Relaxed structures from a DFT study of these cases:
- an O vacancy with added H near the interface of amorphous La2O3 on amorphous SiO2
- an O vacancy near the interface of amorphous La2O3 on amorphous SiO2

They can include metastable forms and reference structures, such as a clean host or a free molecule. Learned potentials proposed many of the starting structures, and made any amorphous part.

A periodic cell (HLa36O123Si35, charge +1), relaxed in r2SCAN:
195
Lattice="11 0 0 0 11 0 0 0 26.0342" pbc="T T T"
O 4.621 5.737 0.04
La 4.942 10.43 0.031
Si 1.402 3.871 0.058
O 5.779 8.069 0.263
La 1.382 0.841 0.45
O 0.973 8.176 0.36
O 7.451 10.832 0.562
La 8.762 2.947 0.734
O 10.013 0.427 0.789
O 2.776 3.325 0.807
O 0.163 3.299 0.936
La 10.373 6.397 0.851
O 3.064 10.437 1.083
La 2.85 7.008 1.357
O 6.116 3.2 1.515
O 8.81 4.96 2.139
La 7.307 8.946 2.374
O 5.429 10.536 2.411
O 0.951 6.046 2.557
O 9.581 8.306 2.578
La 6.494 5.258 2.746
O 8.65 2.007 2.83
O 1.35 0.876 2.942
O 4.135 5.699 2.925
La 10.1 0.006 3.257
La 2.757 3.811 3.264
La 6.411 1.495 3.388
O 2.735 8.287 3.372
La 3.21 10.597 3.446
O 6.477 7.43 3.922
O 4.066 2.18 4.111
La 9.715 3.9 4.134
La 0.25 7.54 4.174
O 7.955 10.291 4.275
O 7 3.932 4.51
O 1.061 3.677 4.84
La 4.081 7.139 4.912
O 10.206 1.648 4.998
O 0.287 9.793 5.003
O 10.047 5.78 5.569
La 1.333 1.528 5.733
O 3.632 4.942 5.652
O 6.255 1.268 5.792
La 7.558 8.481 5.937
O 3.01 10.695 6.032
La 5.34 3.433 6.136
O 1.842 7.369 6.095
La 8.514 1.009 6.371
O 5.387 8.232 6.628
La 1.475 5.113 6.747
La 1.335 9.41 7.035
La 5.072 10.655 7.436
O 7.473 10.286 7.479
O 8.783 3.037 7.573
O 1.574 2.76 7.71
La 8.824 5.572 7.724
O 8.932 7.896 7.774
O 10.641 0.232 7.861
O 6.284 4.953 7.939
O 5.013 2.034 8.268
O 10.924 5.154 8.561
O 3.067 9.51 8.734
O 2.882 5.423 8.943
La 4.925 6.759 8.857
La 10.581 2.592 9.139
La 7.034 2.978 9.242
H 3.961 9.249 9.175
La 9.173 9.818 9.171
La 3.195 2.989 9.402
O 5.452 9.061 9.463
O 8.717 1.347 10.069
O 8.515 4.636 10.054
La 1.012 5.923 10.405
O 0.078 8.827 10.507
O 1.086 3.648 10.71
O 2.536 1.252 10.901
La 2.067 9.983 10.873
O 5.909 6.52 11.042
O 8.373 9.781 11.43
O 6.475 2.752 11.556
O 4.008 3.897 11.616
La 6.165 8.846 11.58
La 7.898 5.31 12.084
La 8.216 1.069 12.27
O 5.776 0.034 12.487
Si 5.283 3.338 12.467
La 1.931 2.661 12.618
O 10.553 6.312 12.613
La 10.039 8.753 12.737
La 4.139 6.171 12.837
O 10.954 1.498 12.874
O 1.852 5.165 13.119
O 1.312 9.611 13.092
O 8.739 3.353 13.221
O 5.857 4.603 13.288
O 8.002 7.534 13.33
O 4.58 2.209 13.448
Si 4.931 0.624 13.704
Si 0.486 5.711 13.801
O 5.512 7.728 13.904
O 3.446 10.979 13.943
O 9.543 10.72 14.044
Si 10.629 0.868 14.34
Si 2.066 10.208 14.374
O 10.699 4.535 14.608
Si 6.977 7.766 14.576
Si 9.398 3.53 14.674
O 0.888 6.9 14.899
O 1.048 0.328 15.026
O 5.918 0.573 14.995
O 9.961 2.097 15.231
O 7.237 9.242 15.225
O 2.484 8.966 15.339
O 3.441 6.38 15.432
O 8.243 4.182 15.64
O 7.299 6.673 15.748
Si 2.172 7.433 15.74
Si 6.624 10.515 15.996
O 5.594 4.793 16.212
Si 7.193 5.185 16.366
Si 4.179 5.449 16.612
O 7.8 0.274 16.805
O 3.066 4.329 16.981
O 5.438 10.04 16.984
O 2.037 7.437 17.356
O 0.974 2.85 17.744
O 4.409 6.454 17.861
O 7.588 5.149 17.954
Si 8.288 1.113 18.086
O 9.896 1.303 18.121
O 7.569 2.563 18.165
Si 2.38 3.502 18.192
Si 3.258 7.452 18.442
O 3.439 2.351 18.593
Si 5.184 9.819 18.552
O 3.878 8.899 18.709
Si 10.75 2.524 18.762
O 9.756 3.807 18.902
Si 8.132 3.921 18.864
O 6.536 9.134 19.166
O 4.874 0.228 19.292
O 7.886 0.359 19.448
O 1.965 4.443 19.454
Si 3.788 1.309 19.779
O 2.732 6.895 19.835
Si 7.633 9.911 20.077
O 0.351 2.144 20.229
O 2.446 0.542 20.257
O 9.072 9.186 20.28
O 7.604 4.034 20.392
Si 2.486 5.488 20.567
O 4.404 2.192 20.996
Si 1.118 0.991 21.082
O 3.874 4.856 21.106
O 0.353 8.166 21.244
O 0.087 10.765 21.195
Si 10.29 9.379 21.354
O 6.875 10.142 21.477
O 1.486 5.873 21.796
Si 4.408 3.548 21.87
Si 7.46 3.785 21.974
Si 1.356 7.433 22.287
O 2.891 8.027 22.277
O 8.004 2.317 22.447
O 5.891 3.851 22.402
O 1.655 1.53 22.515
O 8.186 4.961 22.798
O 9.581 9.381 22.798
Si 6.329 10.056 22.951
O 4.778 9.64 23.147
O 3.502 3.337 23.203
Si 3.902 8.306 23.486
O 6.389 0.516 23.655
Si 2.474 2.169 23.76
O 4.945 7.131 23.844
O 0.846 7.732 23.792
O 7.198 8.988 23.797
Si 7.594 1.618 23.862
O 9.028 7.087 24.047
Si 8.785 8.664 23.976
Si 8.359 5.616 24.264
O 8.847 0.815 24.53
O 1.366 2.934 24.694
O 3.4 1.306 24.771
O 1.012 10.311 24.752
O 7.063 2.701 24.905
O 3.075 8.609 24.866
O 6.921 5.887 25.011
Si 1.369 8.793 24.967
O 9.287 4.83 25.276
Si 5.59 6.785 25.32
O 9.219 9.274 25.411
La 4.921 3.464 25.651
O 1.427 5.446 25.891
Si 8.884 10.819 25.859

A periodic cell (HLa36O123Si35, charge +1), relaxed in r2SCAN:
195
Lattice="11 0 0 0 11 0 0 0 26.0342" pbc="T T T"
La 4.902 10.435 0.036
Si 1.377 3.878 0.053
O 4.637 5.737 0.078
O 5.765 8.081 0.274
La 1.338 0.854 0.446
O 0.946 8.174 0.369
O 7.421 10.825 0.573
La 8.729 2.956 0.734
O 9.984 0.421 0.801
O 2.748 3.334 0.809
O 0.135 3.301 0.922
La 10.339 6.401 0.871
O 3.02 10.458 1.078
La 2.816 6.986 1.367
O 6.106 3.201 1.502
O 8.764 4.966 2.149
La 7.258 8.945 2.386
O 5.387 10.529 2.413
O 0.905 6.052 2.576
O 9.538 8.32 2.59
La 6.435 5.257 2.728
O 8.611 2.012 2.818
O 1.302 0.92 2.942
O 4.079 5.671 2.939
La 10.051 0.008 3.266
La 2.675 3.773 3.279
La 6.367 1.493 3.375
O 2.702 8.279 3.37
La 3.141 10.602 3.442
O 6.418 7.435 3.943
O 4.091 2.22 4.066
La 9.622 3.891 4.163
La 0.212 7.562 4.185
O 7.902 10.274 4.319
O 6.978 3.961 4.512
O 0.979 3.626 4.87
La 4.026 7.116 4.914
O 10.075 1.63 5.023
O 0.296 9.827 4.972
O 3.566 4.912 5.649
O 10.02 5.775 5.601
O 6.202 1.285 5.782
La 1.184 1.48 5.799
La 7.465 8.49 5.952
O 2.968 10.729 5.954
La 5.304 3.443 6.112
O 1.816 7.345 6.085
La 8.419 0.983 6.423
La 1.418 5.096 6.727
O 5.308 8.18 6.699
La 1.332 9.378 7.067
La 4.841 10.703 7.426
O 8.723 3.059 7.564
O 7.362 10.259 7.566
O 1.507 2.772 7.743
La 8.8 5.597 7.729
O 10.611 0.241 7.812
O 8.918 7.923 7.754
O 6.238 4.974 7.984
O 4.96 2.051 8.249
O 10.898 5.189 8.577
O 3.01 9.749 8.619
H 6.61 9.326 8.709
La 4.915 6.774 8.869
O 2.879 5.458 8.955
La 10.529 2.669 9.169
La 6.992 2.975 9.235
La 9.261 9.817 9.175
La 3.161 3.014 9.397
O 5.995 9.002 9.413
O 8.714 1.333 10.051
O 8.539 4.58 10.064
La 1.031 5.963 10.395
O 0.177 8.78 10.438
O 1.089 3.664 10.716
La 2.254 9.965 10.744
O 2.602 1.272 10.922
O 5.97 6.513 11.088
O 8.48 9.763 11.437
O 6.518 2.746 11.56
O 4.047 3.895 11.615
La 6.331 8.783 11.712
La 7.938 5.28 12.092
La 8.273 1.07 12.258
O 5.842 0.002 12.461
Si 5.318 3.325 12.465
La 1.952 2.643 12.612
O 10.589 6.298 12.609
La 10.17 8.75 12.709
O 10.94 1.502 12.838
La 4.184 6.156 12.838
O 1.418 9.614 13.022
O 1.891 5.155 13.127
O 8.759 3.338 13.242
O 5.891 4.584 13.297
O 8.063 7.565 13.34
O 4.627 2.18 13.433
Si 5.009 0.604 13.686
Si 0.519 5.694 13.8
O 5.588 7.69 13.947
O 9.617 10.681 14.046
O 3.554 10.927 13.957
Si 10.678 0.856 14.312
Si 2.139 10.199 14.324
O 10.724 4.525 14.609
Si 7.056 7.748 14.615
Si 9.434 3.507 14.689
O 1.134 0.353 14.946
O 0.91 6.893 14.89
O 6.03 0.573 14.954
O 10.016 2.073 15.224
O 2.496 8.959 15.319
O 7.287 9.221 15.275
O 3.467 6.38 15.428
O 8.283 4.136 15.675
Si 2.194 7.429 15.732
O 7.403 6.641 15.756
Si 6.674 10.52 16.002
O 5.631 4.809 16.207
Si 7.237 5.161 16.38
Si 4.209 5.451 16.609
O 7.838 0.266 16.835
O 3.102 4.323 16.972
O 5.444 10.092 16.96
O 2.057 7.435 17.346
O 0.983 2.87 17.739
O 4.428 6.454 17.86
O 7.607 5.141 17.971
Si 8.313 1.112 18.115
O 9.921 1.308 18.142
O 7.588 2.559 18.185
Si 2.395 3.514 18.185
Si 3.279 7.458 18.433
Si 5.195 9.842 18.526
O 3.436 2.354 18.602
O 3.897 8.911 18.675
Si 10.772 2.536 18.771
O 9.772 3.811 18.924
Si 8.148 3.917 18.885
O 6.553 9.155 19.124
O 4.882 0.237 19.288
O 1.979 4.475 19.431
O 7.908 0.368 19.483
Si 3.791 1.31 19.783
O 2.757 6.918 19.835
Si 7.63 9.909 20.078
O 0.387 2.158 20.231
O 2.458 0.531 20.265
O 9.064 9.179 20.291
O 7.61 4.035 20.406
Si 2.496 5.507 20.559
O 4.404 2.195 21
Si 1.126 0.988 21.083
O 3.875 4.861 21.102
O 0.079 10.774 21.182
O 0.349 8.176 21.252
Si 10.285 9.387 21.359
O 6.836 10.107 21.463
O 1.487 5.883 21.782
Si 4.404 3.553 21.87
Si 7.456 3.787 21.986
Si 1.349 7.437 22.293
O 2.884 8.03 22.288
O 5.885 3.855 22.407
O 1.655 1.519 22.522
O 8 2.318 22.456
O 8.179 4.964 22.807
O 9.579 9.401 22.806
Si 6.315 10.044 22.95
O 3.491 3.343 23.199
O 4.766 9.634 23.171
Si 3.885 8.302 23.506
O 6.382 0.509 23.64
Si 2.465 2.176 23.761
O 0.837 7.728 23.798
O 7.192 8.977 23.787
Si 7.577 1.615 23.865
O 4.919 7.122 23.868
O 9.036 7.094 24.033
Si 8.78 8.669 23.974
Si 8.356 5.63 24.266
O 8.825 0.816 24.546
O 1.354 2.947 24.685
O 3.389 1.318 24.777
O 0.988 10.307 24.755
O 7.033 2.696 24.902
O 3.055 8.61 24.883
O 6.923 5.915 25.015
Si 1.348 8.791 24.978
O 9.276 4.841 25.284
Si 5.584 6.791 25.338
O 9.195 9.273 25.417
La 4.894 3.46 25.656
O 1.402 5.455 25.898
Si 8.855 10.815 25.872

A periodic cell (HLa36O123Si35, charge +1), relaxed in r2SCAN:
195
Lattice="11 0 0 0 11 0 0 0 26.0342" pbc="T T T"
La 4.897 10.454 0.046
Si 1.376 3.889 0.062
O 4.594 5.77 0.054
O 5.761 8.096 0.275
O 0.943 8.195 0.363
La 1.348 0.861 0.473
O 7.418 10.859 0.573
La 8.728 2.976 0.744
O 9.981 0.453 0.807
O 2.75 3.347 0.814
O 0.136 3.312 0.934
La 10.338 6.422 0.858
O 3.021 10.445 1.103
La 2.815 7.027 1.369
O 6.099 3.249 1.52
O 8.781 4.986 2.147
La 7.264 8.98 2.393
O 5.388 10.563 2.42
O 0.912 6.075 2.565
O 9.531 8.317 2.575
O 8.613 2.046 2.845
La 6.46 5.312 2.751
O 4.096 5.717 2.942
O 1.321 0.92 2.962
La 10.057 0.042 3.277
La 2.709 3.82 3.272
La 6.359 1.537 3.379
O 2.697 8.3 3.382
La 3.17 10.61 3.476
O 6.411 7.489 3.96
O 4.041 2.211 4.107
La 9.661 3.916 4.147
La 0.21 7.579 4.17
O 7.916 10.303 4.309
O 6.963 4.038 4.529
O 1.006 3.673 4.839
La 4.021 7.141 4.929
O 10.143 1.664 5.035
O 0.272 9.839 4.962
O 10.037 5.78 5.605
O 6.28 1.4 5.736
La 1.282 1.513 5.741
O 3.564 4.946 5.661
La 7.472 8.532 5.966
O 2.975 10.697 6.038
La 5.301 3.458 6.14
O 1.802 7.356 6.072
La 8.425 1.035 6.391
La 1.395 5.124 6.714
O 5.305 8.2 6.742
La 1.289 9.396 7.054
O 7.398 10.302 7.518
O 8.73 3.077 7.614
O 1.543 2.789 7.706
La 8.776 5.599 7.727
La 4.902 10.518 7.675
O 8.908 7.928 7.758
O 10.615 0.271 7.9
O 6.229 5.004 7.988
O 4.992 2.042 8.314
O 10.875 5.175 8.577
O 2.915 9.561 8.672
La 4.875 6.856 8.875
O 2.842 5.499 9
La 10.558 2.602 9.12
La 9.16 9.839 9.143
La 6.986 3.017 9.263
La 3.173 3.043 9.368
O 5.547 9.032 9.581
O 8.703 1.37 10.087
O 8.46 4.707 10.098
La 0.992 5.959 10.382
O 0.14 8.809 10.473
O 1.061 3.67 10.705
La 2.203 9.957 10.738
O 2.505 1.261 10.835
O 5.849 6.517 11.14
H 3.108 7.589 11.142
O 8.449 9.772 11.425
O 6.508 2.758 11.605
O 4.024 3.868 11.616
La 6.305 8.837 11.632
La 7.898 5.287 12.136
La 8.258 1.078 12.269
O 5.785 0.015 12.436
Si 5.282 3.308 12.488
La 1.911 2.649 12.568
O 10.569 6.299 12.636
La 10.137 8.745 12.699
O 10.945 1.439 12.833
La 4.181 6.146 12.83
O 1.452 9.508 13.035
O 1.879 5.159 13.099
O 8.778 3.337 13.236
O 5.824 4.565 13.347
O 8.037 7.564 13.325
O 4.569 2.162 13.442
Si 4.978 0.592 13.686
Si 0.518 5.685 13.803
O 5.546 7.745 13.907
O 3.538 10.879 13.945
O 9.592 10.658 14.055
Si 10.668 0.818 14.315
Si 2.133 10.142 14.337
O 10.753 4.493 14.608
Si 7.015 7.766 14.583
Si 9.448 3.495 14.686
O 1.114 0.284 14.947
O 6.019 0.564 14.935
O 0.926 6.862 14.907
O 10.021 2.054 15.214
O 2.517 8.922 15.346
O 7.269 9.217 15.282
O 3.487 6.347 15.437
O 8.295 4.144 15.658
O 7.338 6.628 15.708
Si 2.209 7.39 15.75
Si 6.666 10.525 15.999
O 5.637 4.762 16.233
Si 7.236 5.157 16.368
Si 4.221 5.42 16.627
O 7.83 0.286 16.82
O 3.1 4.307 16.988
O 5.438 10.113 16.965
O 2.068 7.39 17.362
O 0.984 2.855 17.752
O 4.446 6.432 17.871
O 7.631 5.16 17.953
Si 8.302 1.125 18.109
O 9.911 1.31 18.149
O 7.588 2.578 18.178
Si 2.388 3.509 18.205
Si 3.295 7.436 18.443
Si 5.19 9.84 18.527
O 3.434 2.359 18.636
O 3.9 8.897 18.66
Si 10.768 2.533 18.782
O 9.776 3.815 18.927
Si 8.154 3.934 18.88
O 6.55 9.155 19.122
O 4.867 0.226 19.3
O 1.958 4.483 19.437
O 7.882 0.377 19.469
Si 3.785 1.301 19.806
O 2.783 6.909 19.852
Si 7.624 9.918 20.074
O 0.379 2.158 20.244
O 2.447 0.526 20.28
O 9.063 9.198 20.281
O 7.611 4.06 20.399
Si 2.489 5.502 20.571
O 4.406 2.173 21.028
Si 1.121 0.991 21.101
O 3.856 4.834 21.111
O 0.342 8.183 21.246
O 0.07 10.781 21.205
Si 10.277 9.393 21.361
O 6.837 10.112 21.462
O 1.484 5.897 21.791
Si 4.404 3.539 21.886
Si 7.457 3.814 21.982
Si 1.345 7.455 22.292
O 2.877 8.054 22.284
O 5.886 3.865 22.4
O 1.658 1.528 22.534
O 8.012 2.352 22.459
O 8.166 5.002 22.802
O 9.562 9.394 22.802
Si 6.31 10.073 22.948
O 3.504 3.334 23.223
O 4.757 9.668 23.16
Si 3.882 8.334 23.497
O 6.382 0.544 23.622
Si 2.466 2.173 23.782
O 0.83 7.753 23.794
O 7.179 9.014 23.803
Si 7.578 1.644 23.865
O 4.924 7.159 23.856
Si 8.764 8.691 23.988
O 9.008 7.114 24.073
Si 8.333 5.643 24.275
O 8.825 0.841 24.544
O 1.353 2.949 24.699
O 3.385 1.312 24.8
O 0.986 10.334 24.76
O 7.03 2.719 24.907
O 3.051 8.636 24.875
O 6.894 5.909 25.019
Si 1.344 8.816 24.974
O 9.259 4.847 25.281
Si 5.567 6.813 25.333
O 9.195 9.305 25.421
La 4.898 3.497 25.667
O 1.397 5.465 25.896
Si 8.854 10.846 25.874

A periodic cell (HLa36O123Si35, charge +1), relaxed in r2SCAN:
195
Lattice="11 0 0 0 11 0 0 0 26.0342" pbc="T T T"
O 4.591 5.756 0.021
La 4.907 10.447 0.03
Si 1.379 3.878 0.051
O 5.748 8.09 0.259
O 0.947 8.184 0.345
La 1.357 0.851 0.462
O 7.429 10.845 0.542
La 8.735 2.959 0.739
O 9.99 0.447 0.793
O 2.755 3.334 0.798
O 0.143 3.298 0.926
La 10.347 6.413 0.862
O 3.029 10.429 1.081
La 2.824 7.016 1.35
O 6.101 3.228 1.511
O 8.79 4.967 2.136
La 7.275 8.964 2.361
O 5.398 10.547 2.394
O 0.921 6.063 2.556
O 9.546 8.304 2.566
O 8.619 2.025 2.835
La 6.478 5.286 2.753
O 1.329 0.893 2.932
O 4.112 5.704 2.911
La 10.07 0.017 3.263
La 2.734 3.81 3.256
La 6.364 1.513 3.376
O 2.705 8.283 3.364
La 3.183 10.591 3.453
O 6.428 7.465 3.917
O 4.025 2.167 4.085
La 9.698 3.898 4.123
La 0.228 7.566 4.172
O 7.92 10.296 4.263
O 6.968 4 4.528
O 1.03 3.66 4.814
La 4.034 7.123 4.904
O 10.173 1.649 5.013
O 0.301 9.824 4.955
O 3.579 4.923 5.63
O 10.049 5.753 5.574
O 6.253 1.354 5.732
La 1.322 1.494 5.694
La 7.497 8.505 5.92
O 2.996 10.681 6.024
La 5.309 3.439 6.146
O 1.817 7.341 6.069
La 8.435 1.03 6.353
La 1.412 5.098 6.702
O 5.319 8.194 6.668
La 1.325 9.384 7.058
O 7.437 10.283 7.434
O 8.707 3.05 7.6
La 4.946 10.52 7.608
O 1.571 2.743 7.673
La 8.765 5.572 7.695
O 8.941 7.899 7.699
O 10.585 0.23 7.892
O 6.21 4.987 7.968
O 5.006 2.026 8.305
O 10.858 5.097 8.524
O 3.024 9.466 8.647
La 4.857 6.897 8.834
O 2.815 5.466 9.004
La 10.562 2.523 9.066
La 9.098 9.782 9.117
La 6.984 3.014 9.265
La 3.173 3.012 9.361
O 5.837 8.985 9.44
O 8.682 1.37 10.077
O 8.444 4.735 10.078
La 0.915 5.902 10.348
O 0.12 8.695 10.472
O 1.05 3.59 10.671
La 2.194 9.888 10.707
O 2.583 1.219 10.861
O 5.818 6.522 11.17
O 8.456 9.779 11.434
O 6.525 2.792 11.622
O 4.028 3.864 11.622
La 6.239 8.848 11.555
La 7.889 5.279 12.12
La 8.273 1.069 12.263
O 5.825 0.032 12.46
La 1.907 2.587 12.539
Si 5.296 3.329 12.507
La 4.079 6.09 12.7
O 10.471 6.265 12.662
La 10.139 8.741 12.655
O 10.92 1.447 12.87
O 1.816 5.142 13.045
O 1.396 9.618 13.013
O 8.764 3.34 13.264
O 5.81 4.612 13.346
O 7.91 7.576 13.334
O 4.597 2.183 13.466
Si 5 0.613 13.692
Si 0.472 5.66 13.786
O 3.563 10.906 13.997
O 9.601 10.628 14.082
O 5.517 7.809 14.195
Si 10.662 0.801 14.344
Si 2.136 10.172 14.313
O 10.752 4.473 14.639
Si 9.446 3.477 14.706
Si 7.128 7.801 14.707
H 4.884 8.226 14.797
O 6.053 0.579 14.942
O 0.903 6.85 14.879
O 1.121 0.288 14.983
O 9.999 2.032 15.245
O 2.564 8.889 15.251
O 3.484 6.35 15.393
O 7.344 9.252 15.368
O 8.306 4.135 15.697
Si 2.189 7.38 15.703
O 7.428 6.649 15.791
Si 6.69 10.574 16.03
O 5.663 4.803 16.222
Si 7.265 5.154 16.405
Si 4.226 5.431 16.591
O 7.824 0.324 16.881
O 5.428 10.104 16.93
O 3.115 4.316 16.966
O 2.063 7.417 17.318
O 0.983 2.876 17.745
O 4.445 6.47 17.815
O 7.636 5.171 17.99
Si 8.311 1.149 18.171
O 9.918 1.328 18.189
O 7.594 2.596 18.231
Si 2.4 3.514 18.182
Si 3.287 7.455 18.405
Si 5.193 9.85 18.505
O 3.439 2.353 18.598
O 3.898 8.914 18.636
Si 10.785 2.555 18.797
Si 8.169 3.954 18.919
O 9.791 3.836 18.955
O 6.569 9.175 19.071
O 4.882 0.24 19.273
O 1.99 4.485 19.42
O 7.891 0.39 19.524
Si 3.793 1.311 19.783
O 2.788 6.915 19.812
Si 7.63 9.905 20.066
O 0.412 2.177 20.25
O 2.462 0.528 20.263
O 9.074 9.189 20.256
O 7.616 4.09 20.426
Si 2.511 5.512 20.55
O 4.412 2.195 20.995
Si 1.136 0.988 21.092
O 3.883 4.857 21.097
O 0.361 8.189 21.222
O 0.074 10.785 21.174
Si 10.287 9.391 21.339
O 6.818 10.034 21.444
O 1.498 5.902 21.763
Si 4.407 3.55 21.873
Si 7.459 3.818 22.002
Si 1.359 7.457 22.271
O 2.894 8.05 22.264
O 5.886 3.856 22.412
O 1.672 1.503 22.529
O 8.027 2.357 22.454
O 8.165 5.007 22.816
O 9.568 9.385 22.777
Si 6.321 10.049 22.942
O 3.489 3.34 23.194
O 4.767 9.66 23.171
Si 3.893 8.319 23.488
O 6.406 0.532 23.58
Si 2.473 2.17 23.771
O 4.941 7.146 23.833
O 0.838 7.75 23.77
O 7.197 9.002 23.804
Si 7.594 1.633 23.852
Si 8.785 8.683 23.977
O 9.031 7.108 24.07
Si 8.348 5.644 24.286
O 8.844 0.831 24.524
O 1.355 2.938 24.686
O 1.004 10.325 24.741
O 3.406 1.32 24.783
O 7.036 2.696 24.899
O 3.058 8.61 24.862
O 6.912 5.917 25.033
Si 1.353 8.806 24.959
O 9.271 4.838 25.284
Si 5.57 6.804 25.32
O 9.224 9.301 25.403
La 4.904 3.481 25.661
O 1.4 5.453 25.884
Si 8.869 10.838 25.855

A periodic cell (HLa36O123Si35, charge +3), relaxed in HSE06:
195
Lattice="11 0 0 0 11 0 0 0 26.0342" pbc="T T T"
Si 1.359 3.795 0.013
La 4.86 10.487 0.011
O 0.721 8.116 0.176
O 5.757 8.223 0.272
La 1.288 0.638 0.353
O 4.531 5.948 0.416
O 7.341 10.864 0.598
La 8.733 2.894 0.741
La 10.386 6.153 0.653
O 9.893 0.449 0.809
O 2.714 3.233 0.76
O 0.051 3.446 0.908
O 2.941 10.047 1.055
La 2.631 7.378 1.262
O 5.559 3.425 1.858
O 8.763 5.017 2.108
O 0.837 6.297 2.445
O 5.307 10.695 2.398
La 7.218 9.151 2.491
O 1.229 0.794 2.68
O 8.487 2.124 2.848
La 6.557 5.384 3.019
La 3.063 3.76 3.1
O 9.478 8.755 3.126
La 10.068 0.135 3.297
O 2.798 8.137 3.409
La 3.061 10.52 3.395
La 6.269 1.552 3.452
La 9.841 4.078 4.04
O 6.383 7.644 4.024
O 3.625 1.927 4.189
La 0.34 7.701 4.209
O 4.528 5.174 4.283
O 7.743 10.612 4.362
O 1.364 3.836 4.681
O 7.404 4.297 4.773
O 10.293 1.896 4.962
O 0.71 10.112 4.953
La 4.155 7.463 5.269
La 1.491 1.703 5.514
O 10.327 5.837 5.555
O 6.21 1.663 5.78
O 3.564 10.078 5.781
La 7.66 8.717 5.984
O 1.852 7.545 6.177
La 8.484 1.309 6.29
La 5.558 3.961 6.276
La 1.618 5.212 6.643
O 5.632 8.304 6.99
La 1.607 9.691 7.019
O 3.952 5.652 7.144
La 5.134 10.966 7.248
O 1.827 2.874 7.493
O 7.574 10.552 7.487
O 8.921 3.171 7.641
La 9.093 5.706 7.684
O 9.04 8.047 7.69
O 10.776 0.381 7.754
O 6.726 5.131 7.986
O 5.334 2.36 8.306
O 3.111 0.03 8.509
O 0.221 5.189 8.468
La 5.188 6.757 8.791
La 10.808 2.553 8.901
La 9.412 9.974 9.103
La 3.279 2.358 9.324
La 7.293 3.176 9.361
O 9.034 1.463 10.028
O 8.869 4.888 10.211
O 4.518 8.663 10.171
O 0.26 9 10.449
H 3.488 7.44 10.479
O 1.236 3.502 10.606
La 0.783 5.696 10.614
O 3.032 6.562 10.607
La 2.629 9.95 10.802
O 2.602 1.124 11.115
O 6.143 6.511 11.137
O 8.425 9.832 11.286
O 4.172 3.67 11.42
O 6.57 2.355 11.529
La 6.302 8.83 11.716
La 8.585 1.169 12.201
La 8.056 5.42 12.231
Si 5.384 3.08 12.341
O 4.81 10.5 12.389
La 2.014 2.607 12.649
La 10.246 8.834 12.582
La 4.316 5.957 12.669
O 10.556 6.283 12.701
O 0.083 1.423 13.03
O 1.577 9.569 13.036
O 5.948 4.381 13.121
O 1.828 5.08 13.052
O 8.856 3.357 13.227
O 4.609 2.031 13.347
O 8.135 7.688 13.318
Si 4.704 0.424 13.684
O 5.654 7.625 13.808
Si 0.521 5.626 13.852
O 9.508 10.67 13.928
O 3.276 0.18 14.418
Si 10.618 0.73 14.432
Si 2.054 10.102 14.479
O 6.034 0.256 14.615
Si 7.084 7.718 14.576
Si 9.459 3.441 14.718
O 10.764 4.44 14.662
O 0.953 6.8 14.902
O 0.842 10.953 15.185
O 9.946 1.982 15.264
O 2.574 8.813 15.323
O 3.511 6.235 15.367
O 7.249 9.083 15.426
O 7.416 6.488 15.58
O 8.29 4.038 15.677
Si 2.258 7.289 15.724
Si 6.621 10.477 15.924
O 5.647 4.686 16.143
Si 7.236 5.075 16.343
Si 4.217 5.298 16.566
O 7.737 0.364 16.687
O 3.113 4.156 16.896
O 5.379 10.213 16.916
O 2.085 7.241 17.325
O 0.924 2.772 17.692
O 4.445 6.288 17.822
O 7.591 5.127 17.933
Si 8.214 1.111 18.038
O 9.822 1.276 18.113
Si 2.337 3.423 18.122
O 7.515 2.563 18.188
Si 3.317 7.317 18.39
O 3.886 8.797 18.515
Si 5.123 9.809 18.453
O 3.344 2.285 18.655
Si 10.706 2.483 18.735
O 9.73 3.776 18.893
Si 8.113 3.909 18.875
O 6.471 9.106 19.055
O 4.742 0.13 19.302
O 1.895 4.477 19.274
O 7.774 0.313 19.361
Si 3.664 1.202 19.806
O 2.847 6.824 19.826
Si 7.531 9.876 20.009
O 0.315 2.115 20.201
O 2.32 0.429 20.266
O 8.972 9.174 20.25
O 7.597 4.04 20.41
Si 2.392 5.423 20.47
Si 1.012 0.944 21.081
O 4.274 2.039 21.064
O 3.638 4.664 21.138
O 0.329 8.222 21.119
Si 10.191 9.352 21.317
O 10.912 10.787 21.251
O 6.746 10.088 21.406
O 1.319 5.851 21.616
Si 4.272 3.415 21.896
Si 7.327 3.84 21.976
Si 1.27 7.392 22.139
O 2.831 7.902 22.241
O 5.75 3.837 22.331
O 1.589 1.486 22.503
O 7.871 2.426 22.589
O 7.92 5.092 22.81
O 9.499 9.194 22.766
Si 6.226 9.999 22.889
O 4.689 9.547 23.141
O 3.485 3.193 23.314
Si 3.785 8.232 23.478
O 6.308 0.453 23.618
O 0.699 7.637 23.636
O 7.096 8.928 23.728
Si 2.402 2.039 23.781
Si 7.406 1.635 23.926
O 4.775 7.071 24.013
Si 8.665 8.629 23.989
Si 8.124 5.603 24.317
O 8.856 7.059 24.294
O 8.708 0.914 24.601
O 0.804 10.238 24.616
O 1.275 2.792 24.718
O 3.249 1.103 24.796
O 2.862 8.566 24.78
Si 1.168 8.722 24.782
O 6.778 2.584 25.064
O 6.701 5.82 25.142
O 9.053 4.689 25.216
O 9.079 9.34 25.38
Si 5.473 6.867 25.487
La 4.828 3.688 25.746
O 1.461 5.364 25.801
Si 8.756 10.855 25.868
